Q: What does r2SCAN+rVV10 give for rhombohedral As4Ga4SZn [R3m]?
A: The density is 5.11 g/cm³, the energy relative to competing phases is 24 meV atom⁻¹ and the cohesive energy is 3.44 eV/atom.

Q: What does r2SCAN+rVV10 give for monoclinic S4TeTl2 [P2_1/c]?
A: The density is 5.40 g/cm³, the energy relative to competing phases is 91 meV atom⁻¹ and the cohesive energy is 2.94 eV/atom.